First-principles data

| formula | space group | case | method | remark | result |
|---|---|---|---|---|---|
| aluminum telluride | Cc, monoclinic | under 2 GPa pressure | r²SCAN | - | V/N 30.6 Å³/atom |
| ZrAuCu4 | F-43m, cubic | - | PBEsol | - | V/N 13.6 Å³/atom |
| Li2InGaTe4 | I-4 | - | r²SCAN | - | harmonic average of the effective mass of holes over crystal directions 0.413 m0 |
| SrCa2Ga3 | P4/mmm, tetragonal | - | MS-B86bl | - | V/N 26.8 Å³/atom |
| CuMoF6 | R-3, rhombohedral | - | PBEsol | without LO-TO splitting | highest optical phonon frequency at Γ 573 cm⁻¹ |
| Sc2BiSbO8 | Cmmm | - | LDA | - | electron effective mass 0.30 m0 |
| YTi2N3 | I4/mmm, tetragonal | under 6 GPa pressure | r²SCAN | - | ΔV/V -2.562 % |
| MgCdZnTeSe2 | Pm, monoclinic | - | PBEsol | - | enthalpy of formation -0.69 eV/atom |
| NaInAs2O7 | C2, monoclinic | - | r2SCAN+D3(BJ) | - | one-third of the trace of the high-frequency dielectric tensor 3.096; direction-averaged n(0) 1.760 |
| Bi3AsS6 | R3m, rhombohedral | - | r2SCAN+D3(BJ) | without LO-TO splitting | highest optical phonon frequency at Γ 286 cm⁻¹ |
| Ag2ZnGeS3Se | Cm, monoclinic | - | HSE06 | - | computed direct band gap 1.418 eV |
| Ag3BiS2Te2 | C2, monoclinic | - | LDA | doubtful: it includes the strain energy of another functional's geometry | enthalpy of formation -0.02 eV/atom |